Calculated properties

Crystal & Case & Theory & Remark & d$_{min}$(W–W) [Å] & Length of the longest tungsten–tungsten bond [Å] & W(surface)-O(adsorbate) bond distance [Å] \\
\hline
clean W(110) & surface W atom (bonded to 10 W, and to O of the adsorbate; 0.1 Å above the adsorbate-free surface's top heavy atom; one of 3 alike) beside intact adsorbed Si(OEt)4, adsorption density 0.88 nm⁻² & r²SCAN+rVV10 & partly dissociated, with a bond stretched by over 18%; at best metastable, as a reacted form is lower & 2.71 & 3.24 & 2.22 \\